ωB97M-V/SMD//B3LYP-D4 with no outer waters predicts that [Bi(C2H8NO)(OH)(H2O)5]³⁺ dissolved in water (distorted pentagonal bipyramidal, singlet, ligand bound by 1 alcohol OH, protonated at amine N and coordinated alcohol O; ligand, in any protonation state: ethanolamine) has a partial charge on Bi from IAO population analysis of 1.81 e, an intrinsic atomic orbital charge on the ethanolamine ligand of 1.02 e, a mean IAO charge of the aqua ligands of 0.13 e, a hydroxide ligand IAO charge of -0.48 e and an intrinsic atomic orbital (IAO) charge of the most positive hydrogen of 0.434 e.